Calculated properties

Compound, Space group, Case, Method, Work function [eV]
intermetallic GdPdAl, -, "(10-10)-oriented film, about 12 Å thick, with Sc for the outermost Gd", HSE06 hybrid DFT, 3.40
intermetallic AuCu, "I41/amd, no. 141", "(101) surface, 10.3 Å film", DFT-LDA, 5.09